Crystal; Space group; Method; Volume [Å³/atom]
Au3Al2GaS6; Cm; revPBE; 24.7